Computed values

Crystal	Case	Functional	Remark	Result
HCOOH on Br-precovered Mo(321) (6.3 Br/nm²)	surface cell area 1.11 nm²	r2SCAN+rVV10//rev-vdW-DF2	the same calculation in rev-vdW-DF2 missed its lab check on clean surfaces	adsorption energy E_ads (negative = bound) -1.21 eV; adsorption energy penalty vs. the clean surface (positive = weaker binding) 0.84 eV
adsorbed TiI₄ on the Al-terminated (110) surface of Al₃Ti at a preadsorbed Al coverage of 17.1 atoms nm⁻²	surface cell area 1.4 nm²	r2SCAN+rVV10//rev-vdW-DF2	the same calculation in rev-vdW-DF2 missed its lab check on clean surfaces; an adsorbed state may be short-lived; it may split as it lands	adsorption energy E_ads (negative = bound) -1.88 eV
CH₄ on hydroxylated α-Al₂O₃(11̄02) (4.1 terminal OH, 4.1 bridging OH per nm²)	undissociated, 0.82 molecules/nm²	HSE06-D3//r2SCAN+rVV10	not checked against measurements	adsorption energy (negative if bound) -0.23 eV
Mo(CO)6 adsorbed on bare Ta(110)	coverage 0.81 per nm², intact	vdW-DF2	the same calculation in r2SCAN+rVV10 missed its lab check	adsorption energy (negative if bound) -5.17 eV
ZrCl₄ on clean anatase TiO₂(001)	undissociated, 0.78 molecules/nm²	ωB97M-V//r2SCAN+rVV10	not checked against measurements; the real surface's reconstruction is left out; the surface is metastable, as it has a lower form; a bond of the surface opens	adsorption energy (negative if bound) -4.13 eV
MoO₂Cl₂ adsorbed on the I-precovered (5.6 nm⁻²), Si-terminated (112) surface of tetragonal MoSi₂	surface cell area 1.24 nm²	optB88-vdW//rev-vdW-DF2	the same calculation in rev-vdW-DF2 missed its lab check on clean surfaces; the surface itself rearranges; the layer rearranges into a higher form than its reference, and a lower one may exist; the search may have missed a lower arrangement of the layer	adsorption energy E_ads (negative = bound) -1.65 eV
RuF5 adsorbed on Ru/Si-terminated CsCl-type RuSi(110) precovered with 4.1 I per nm²	0.97 nm² cell	RPBE//rev-vdW-DF2	the same calculation in rev-vdW-DF2 missed its lab check on clean surfaces; the surface itself rearranges; an adsorbed state may be short-lived; it may split as it lands	adsorption energy E_ads (negative = bound) -1.08 eV; adsorption energy penalty vs. the clean surface (positive = weaker binding) 2.09 eV
Ti(N(CH3)2)2Cl2 adsorbed on Si-terminated C54-TiSi2(111) precovered with 7.3 CH3 per nm²	surface cell area 1.36 nm²	optB88-vdW//rev-vdW-DF2	the same calculation in rev-vdW-DF2 missed its lab check on clean surfaces; the surface itself rearranges; the layer rearranges into a lower form than its reference; an adsorbed state may be short-lived; the layer has a lower arrangement that the search missed; may include a further rebuilding of the surface	adsorption energy E_ads (negative = bound) -0.56 eV
BF3 adsorbed on bare rutile SnO2(110)	coverage 0.78 per nm², intact	RPBE-D3//r2SCAN+rVV10	not checked against measurements; depends on the slab's thickness; at best metastable, as a reacted form is lower in r2SCAN+rVV10	adsorption energy (negative if bound) -0.26 eV
HI adsorbed on Al/Ni-terminated NiAl(110) precovered with 7.5 I per nm²	0.94 nm² cell	optB88-vdW//rev-vdW-DF2	the same calculation in rev-vdW-DF2 missed its lab check on clean surfaces	adsorption energy E_ads (negative = bound) -0.36 eV
pyridine adsorbed on bare 4H-SiC(11-20)	undissociated, 0.93 molecules/nm²	RPBE-D3//r2SCAN+rVV10	the same calculation in r2SCAN+rVV10 missed its lab check	adsorption energy (negative if bound) -3.21 eV
Al(C2H5)3 adsorbed on Al-terminated RuAl(100) precovered with 5.6 Cl per nm²	1.07 nm² cell	rev-vdW-DF2	this method missed its lab check on clean surfaces; the search may have missed a lower arrangement of the layer	adsorption energy E_ads (negative = bound) -1.76 eV
CO on the fluorinated (0001) surface of wurtzite ZnO, bridging F density 5.6 nm⁻²	undissociated, 0.92 molecules/nm²	rev-vdW-DF2//r2SCAN+rVV10	not checked against measurements; the slab has an unscreened polarization field	adsorption energy (negative if bound) -0.42 eV
atomic Cl adsorbed on Al-terminated θ-CuAl2(001) precovered with 6.2 C2H5 per nm²	surface cell area 1.46 nm²	RPBE//rev-vdW-DF2	the same calculation in rev-vdW-DF2 missed its lab check on clean surfaces; the surface itself rearranges; the layer has a lower arrangement that the search missed	adsorption energy E_ads (negative = bound) -2.44 eV; adsorption energy penalty vs. the clean surface (positive = weaker binding) 1.14 eV
InMe3 adsorbed on amorphous Ta2O5 with 4.7 OH per nm²	coverage 0.79 per nm², intact	r2SCAN+rVV10	not checked against measurements; partly dissociated, with a bond stretched by over 18%; distant slab atoms move, so it may depend on the cell's size; one small patch, and a learned potential made the glass; the surface is metastable, as it has a lower form	adsorption energy (negative if bound) -1.32 eV
Ru(EtCp)2 adsorbed on Ru(10-15) precovered with 1.2 (EtCp) per nm²	surface cell area 1.69 nm²	r2SCAN+rVV10//rev-vdW-DF2	the same calculation in rev-vdW-DF2 missed its lab check on clean surfaces; an adsorbate's ring lies on the surface, and has nearly left its metal; an adsorbed state may be short-lived	adsorption energy E_ads (negative = bound) -2.98 eV; adsorption energy penalty vs. the clean surface (positive = weaker binding) 0.66 eV
adsorbed MoO₂Br₂ on Si-terminated Mo₃Si(110) carrying 7.4 pre-adsorbed Br per nm²	surface cell area 1.35 nm²	optB88-vdW//rev-vdW-DF2	the same calculation in rev-vdW-DF2 missed its lab check on clean surfaces	adsorption energy E_ads (negative = bound) -0.50 eV
Si₂Cl₆(ads) on (Ni,Si)-terminated NiSi(111) with CH₂CHCH₂(ads) already present at 1.7 nm⁻²	surface cell area 1.16 nm²	r2SCAN+rVV10//rev-vdW-DF2	the same calculation in rev-vdW-DF2 missed its lab check on clean surfaces	adsorption energy E_ads (negative = bound) -0.66 eV; adsorption energy penalty vs. the clean surface (positive = weaker binding) -0.09 eV
W(CO)₆/Pd(111), clean surface	undissociated, 0.95 molecules/nm²	r2SCAN+rVV10	this method missed its lab check; at best metastable, as a reacted form is lower in r2SCAN+rVV10	adsorption energy (negative if bound) -2.77 eV
C2H4 adsorbed on Al/Cu-terminated η2-CuAl(001) (axes b < c < a)	-	rev-vdW-DF2	this method missed its lab check	adsorption energy E_ads (negative = bound) -1.38 eV; E_f (vs. CH₄(g), H₂(g)) 0.98 eV
Si2H6 adsorbed on Si-terminated MnP-type RhSi(011) (axes b < a < c) precovered with 4.4 PF3 per nm²	1.58 nm² cell	RPBE//rev-vdW-DF2	the same calculation in rev-vdW-DF2 missed its lab check on clean surfaces; an adsorbed state may be short-lived	adsorption energy E_ads (negative = bound) 0.19 eV
WOF₄ adsorbed on the Cl-precovered (6.4 nm⁻²), Si-terminated (112) surface of tetragonal WSi₂	surface cell area 1.24 nm²	RPBE//rev-vdW-DF2	the same calculation in rev-vdW-DF2 missed its lab check on clean surfaces; the surface itself rearranges; the layer has a lower arrangement that the search missed; may include a further rebuilding of the surface	adsorption energy E_ads (negative = bound) 0.27 eV
MoF₆ over fluorinated c-In₂O₃(111) (bixbyite, 3.4 F_br per nm²)	undissociated, 0.56 molecules/nm²	HSE06-D3//r2SCAN+rVV10	not checked against measurements; at best metastable, as a reacted form is lower in r2SCAN+rVV10; a bond of the surface opens	adsorption energy (negative if bound) -1.57 eV
c-CH₂CH₂CH₂CH₂CH₂CH₂CHCH/Ir(100)	-	optB88-vdW//rev-vdW-DF2	the same calculation in rev-vdW-DF2 missed its lab check	adsorption energy E_ads (negative = bound) -2.03 eV; E_f (vs. CH₄(g), H₂(g)) 4.79 eV